DFT results

- monoclinic O4 Te1 Zn1 (P2/c, #13): r2SCANh formation energy -1.25 eV/atom
- Zr4WMo7O32 (P1), (101) surface: DFT (r2SCAN) surface energy 0.65 J/m²
- CrNbI6 (R3): DFT (r2SCAN) shear modulus of elasticity 6 GPa, Young's modulus (Y) 15 GPa
- hexagonal Al3 Ge2 Pd1 Sc3 (P-62m, #189): r2SCAN+rVV10 volumetric mass density 4.97 g/cm^3, signed distance to the hull of all other phases (positive above) -39 meV atom⁻¹, cohesive energy (E<sub>coh</sub>) 4.90 eV/atom, N(E<sub>F</sub>) 0.42 per eV per atom
- monoclinic As1 Be1 P1 Zr1 (Cc, #9): DFT (r2SCAN) magnetic moment per atom 0.00 μB/atom
- cubic C4 Ta1 Zr3 (Pm-3m, #221), (100) surface plane: the study of adsorption in HSE06 (starting from r2SCAN's structures) HSE06 adsorption energy of H -0.46 eV
- rhombohedral Be1 In7 P8 S8 Zn8 (R3m, #160): B3LYP volumetric mass density 4.12 g/cm^3, signed distance to the hull of all other phases (positive above) 99 meV atom⁻¹
- orthorhombic La3 N3 O2 Si1 (Fmm2, #42): hybrid DFT (HSE06) calculated bandgap 2.45 eV
- triclinic Al1 Ga2 In1 O6 (P-1, #2): hybrid DFT (HSE06) calculated smallest direct band-gap energy E<sub>g</sub>,dir 4.17 eV, volumetric mass density 5.66 g/cm^3, signed distance to the hull of all other phases (positive above) 40 meV atom⁻¹
- monoclinic Ga2 Te3 (Cc, #9), P<sub>Te</sub>: a hydrogen-like model (on r2SCAN+rVV10's band mass) (remark: a hydrogen-like estimate) acceptor transition level relative to the valence band maximum 0.03 eV, ionization energy of the deepest defect level, measured from the nearer band edge 0.03 eV
- wurtzite-stannite Cu<sub>2</sub>MnGeSe<sub>4</sub>: DFT (r2SCAN) site magnetic moment (max.) 4.26 μ_B, μ<sub>0M</sub> 0.00 T, E(lowest non-FM order) − E(FM) -9 meV per magnetic atom
- orthorhombic Fe5 Ir7 (Cmmm, #65): DFT (r2SCAN) K<sub>0</sub> 263 GPa